DFT results

Compound  Space group  System  Theory  Remark  Result
amorphous HfO$_2$ surface with an F coverage of 6.7 nm⁻²  -  reaction Hf(CH3)3* + F* → Hf vacancy + HfF(CH3)3(g) at a top Hf atom (originally bonded to 5 F and 1 O), surface area of 1.19 nm² per cell  ωB97M-V//r2SCAN+rVV10  not checked against measurements; one patch of a glass that a learned potential made; the surface is metastable, as it has a lower form  desorption energy (E$_{des}$) of the etch product 3.86 eV
α-quartz SiO$_2$  -  C$_{O}$ defect, charge +2, atom: O with 1 C at 1.28 Å and 1 Si at 1.79 Å, 1.2 Å from the defect  r2SCAN  -  ground-state partial charge on oxygen from Bader analysis -1.27 e; Δq$_{Bader}$(O) relative to the pristine bulk 0.35 e
In-Ga-Zn oxide (amorphous, 4:2:3 metal atomic ratio)  -  O atom (bonded to 2 In and 2 Zn; 2.89 Å from the defect) at interstitial H (charge -1; as H on metal; nearest metals In at 1.8 Å, Ga at 2.3 Å, Ga at 2.7 Å, Zn at 2.8 Å and Zn at 3.0 Å)  HSE06 on r2SCAN geometries  such values missed their lab check; a learned potential made the glass; usually not the lowest form at this charge  electric quadrupole coupling constant C_Q of the O-17 nucleus 2.96 MHz
hydrogen interstitial in melt-quenched amorphous InGaZnO$_4$ (270 K/ps)  -  -  DD-PBE0  a learned potential made the glass; not checked against measurements; some of its traps are shallow in r2SCAN, and may ionise in a larger cell  σ of ε(+1/-1) over sites 0.23 eV; site-to-site standard deviation of the +1/-1 thermodynamic transition level, allowing any energy-lowering hop in each charge state 0.21 eV
pair of neutral Ne and Cr atoms in vacuum  -  lowest-energy electronic solution found  scalar-relativistic r2SCAN  -  highest occupied molecular orbital energy at a separation of 0.9 Å -4.14 eV; highest occupied molecular orbital energy at a separation of 1 Å -3.95 eV; highest occupied molecular orbital energy at a separation of 1.1 Å -3.79 eV; highest occupied molecular orbital energy at a separation of 1.2 Å -3.68 eV; highest occupied molecular orbital energy at a separation of 1.3 Å -3.61 eV; highest occupied molecular orbital energy at a separation of 1.4 Å -3.56 eV
conversion of surface-bound cyclo[C(CC)CCH(O)CHCHCH] to cyclo[C(CC)CCH(O)CCHCH] by O adatoms, with OH* as co-product, on Mo(111)  -  -  harmonic transition-state theory on rev-vdW-DF2  this method missed its lab check on barriers  log₁₀(k$_1$/s⁻¹), forward step, per site with θ = 1 for each adsorbed reactant, T = 200 °C -5.5; log₁₀(k$_1$/s⁻¹), forward step, per site with θ = 1 for each adsorbed reactant, T = 300 °C -2.3; log₁₀(k$_1$/s⁻¹), forward step, per site with θ = 1 for each adsorbed reactant, T = 400 °C 0.0; log10 of the backward rate constant in site⁻¹ s⁻¹ at 300 °C and unit coverages 5.0
Rh(PF₃)₂ + SiCl₄ abstraction channel of the gas-phase RhCl(PF₃)₂ + SiCl₃ reaction  -  -  PBE0-D3(BJ)//ωB97X-D3(BJ)  the same calculation in ωB97M-V missed its lab check on transition metals' reaction enthalpies  enthalpy of reaction at 298 K -93.0 kJ mol⁻¹
CH$_3$CH$_2$CH$_2$CH$_3$(ads) on NbSi$_2$(10$\bar{1}$2) with Si termination  -  -  rev-vdW-DF2  -  adsorbate C–C bond length 1.53 angstrom
P21/c-phase HfO$_2$ with 12.5% of cation sites La, 6.25% of cation sites Ti and 3.12% of O sites vacant to compensate charge  -  zero stress, one Hf$_{26}$La$_4$Ti$_2$O$_{62}$ special quasirandom structure (SQS)  PBEsol  not checked against measurements  mean optical dielectric constant 5.04
Zn(hfac) adsorbed on Rh(111)  -  hfac: hexafluoroacetylacetonate  rev-vdW-DF2  -  smallest bond length between Zn of the adsorbate and Rh of the surface 2.46 angstrom; smallest bond length between O of the adsorbate and Rh of the surface 2.14 angstrom; smallest bond length between C of the adsorbate and Rh of the surface 2.15 angstrom; longest Zn-O bond length in the adsorbate 2.11 angstrom; longest O-C bond length in the adsorbate 1.38 angstrom; maximum C-C bond length within the adsorbate 1.53 angstrom
pair of neutral Ne and V atoms in vacuum  -  spin treatment: unrestricted, state: lowest found  scalar-relativistic Hartree-Fock  unlike r2SCAN's  2M_S at R = 1.4 Å 3; 2M_S at R = 1.5 Å 3; 2M_S at R = 1.6 Å 3; 2M_S at R = 1.8 Å 3; 2M_S at R = 2 Å 3; 2M_S at R = 2.2 Å 3
HfO$_2$ in the tetragonal P42/nmc structure with Al replacing 6.25% of the cations, charge-balanced by vacancies on 1.56% of the O sites  -  lattice-matched to the polar phase's (001) plane under 0% biaxial strain, own minimum-energy orientation, cation disorder from a single Hf$_{30}$Al$_2$O$_{63}$ SQS  PBEsol  not checked against measurements; the tetragonal cell is distorted, and is tetragonal only on average  smallest pseudocubic lattice constant 4.998 angstrom; intermediate pseudocubic lattice parameter 5.051 angstrom; longest pseudocubic axis 5.219 angstrom
monoclinic ordered Hf$_{0.5}$Zr$_{0.5}$O$_2$  Pc, monoclinic  (F$_{O}$ + V$_{O}$) complex, polar orthorhombic phase, Hf and Zr in alternate (001) planes, charge 0, spin 1/2, on the O site with 2 Hf and 1 Zr at a mean 2.11 Å and the O site with 2 Hf and 2 Zr at a mean 2.19 Å, about C1 symmetry, nucleus: Zr with 6 O at 2.05 to 2.27 Å, 3.53 Å from the atom with the most spin  PBEsol on HSE06 geometries  -  ∫(ρ↑ − ρ↓) dV over the atom's Voronoi cell 0.092 electrons
an isolated pair of neutral Cl and Y atoms  -  lowest electronic state found, spin-unrestricted  scalar-relativistic r2SCAN  -  spin-squared expectation value ⟨S²⟩ at 0.5 Å 0.00; spin-squared expectation value ⟨S²⟩ at 0.6 Å 0.00; spin-squared expectation value ⟨S²⟩ at 0.7 Å 0.00; spin-squared expectation value ⟨S²⟩ at 0.8 Å 0.00; spin-squared expectation value ⟨S²⟩ at 0.9 Å 0.00; spin-squared expectation value ⟨S²⟩ at 1 Å 6.00
β-Si3N4(0001) with 6.0 NH2 and 6.0 NH per nm²  -  band of the antisymmetric N-H stretch of weakly hydrogen-bonded NH2 bonded to Si (7 modes per cell) at the reacting site before the step N-H* + MoCl5 → N-MoCl4* + HCl, 1.5 nm² cell  PBEsol  not checked against measurements; rough, from few k-points  absolute IR intensity A per cell (E ∥ surface, both directions summed) 250 km/mol
In-Ga-Zn oxide (amorphous, 1:1:4 metal atomic ratio)  -  Zn atom (bonded to 3 O; to 4 O without the defect; 2.46 Å from the defect) at an O vacancy (charge +2; the missing O was bonded to 1 In and 3 Zn; nearest metals In at 2.0 Å, Zn at 2.4 Å, Zn at 2.4 Å, Zn at 2.5 Å and Zn at 3.1 Å)  LAK on r2SCAN geometries  such values missed their lab check; a learned potential made the glass  C_Q(⁶⁷Zn) 53.0 MHz
hydrogenated amorphous silicon (a-Si:H) containing 10% hydrogen (H$_{12}$Si$_{108}$ supercell)  -  reaction Si-H + H2O → Si-OH + H2 of one molecule with one Si-H bond, at one 1.49 Å bond picked as typical, with the attacked Si bonded to H at 1.49, H at 1.49, Si at 2.30 and Si at 2.30 Å, and the leaving H to 1 Si, before the molecule comes  r2SCAN+rVV10  a learned potential made the glass  QTAIM charge of the attacked Si center 1.36 e; net Bader charge on the departing H -0.63 e
B1 MgO  -  (B$_{Mg}$ + Ti$_{Mg}$) complex, charge +2, C1 but nearly Cs symmetry, local vibrational mode: the 3rd highest of 4, mostly of atoms other than the defect's B  HSE06 at r2SCAN's lattice  its lab check passed, but had no case like this  harmonic vibrational frequency 881 cm-1
Al(CH$_3$CH(CH$_2$)CH$_3$)3Cl* + TaCl$_4$* → Al(CH$_3$CH(CH$_2$)CH$_3$)2Cl* + Ta(CH$_3$CH(CH$_2$)CH$_3$)Cl$_4$* on the Al-terminated Al$_3$Ta(110) surface  -  -  RPBE//rev-vdW-DF2  the program warned about an electronic state; the surface itself rearranges  activation barrier with respect to the separately adsorbed reactants 2.11 eV
aqueous conversion of [Ru(C3H5O3)(H2O)4]²⁺ (octahedral, doublet, ligand bound by 1 alcohol OH and 1 carboxyl O, protonated at coordinated alcohol O) to [Ru(C3H5O3)(H2O)5]²⁺ (octahedral, doublet, ligand bound by 1 alcohol O, protonated at carboxyl O)  -  balanced by liquid water; ligand, in any protonation state: L-lactate  r2SCAN-D4/SMD//B3LYP-D4 with no outer waters  not checked against measurements  Gibbs energy change under standard-state conditions at 25 °C 1.9 kJ mol⁻¹
gas-phase dissociative electron attachment e⁻ + PhPO3H2 → C6H6O3P (SMILES [O]P(=O)(O)c1ccccc1) + H⁻  -  parent molecule: phenylphosphonic acid  PBE0-D3(BJ)//ωB97X-D3(BJ)  not checked against measurements  thermochemical reaction threshold ΔE(0 K) 4.00 eV
cubic Pt  Fm$\bar{3}$m, cubic  Pt-site Sc at the (111) ISF  PBEsol on r2SCAN geometries  not checked against measurements  segregation energy at the site closest to the fault plane (negative = bound) -0.095 eV; segregation energy at the lowest-energy site near the fault (negative = bound) -0.114 eV
CCN(ads) on CoSi$_2$(111) with Si termination  -  -  optB88-vdW//rev-vdW-DF2  the same calculation in rev-vdW-DF2 missed its lab check  E$_f$ [CH$_4$(g)/NH$_3$(g)/H$_2$(g) reference] 4.46 eV
clean TiN(100)  -  reaction HfCpCl3 → C5H4Cl3Hf* + H* (by C-H scission, with the H going to the surface's N; HfCpCl3 = trichloro(cyclopentadienyl)hafnium), 1.16 nm² slab cell, gas phase at 10 Pa  transition-state theory on rev-vdW-DF2//r2SCAN+rVV10  this method missed its lab check on sticking probabilities; the product can fall back, so it assumes a further step that takes 1 s; with estimated vibrations  log10 of the net turnover frequency in s⁻¹ at 150 °C, neglecting competing reactions -10.6; log10 of the net turnover frequency in s⁻¹ at 250 °C, neglecting competing reactions -8.4; log10 of the net turnover frequency in s⁻¹ at 350 °C, neglecting competing reactions -6.9; log10 of the net turnover frequency in s⁻¹ at 450 °C, neglecting competing reactions -6.4